Mg2Pd3In (space group #166) was studied in HSEsol (remark: without LO-TO splitting), where its highest-frequency Γ mode without LO–TO splitting equals 306 1/cm.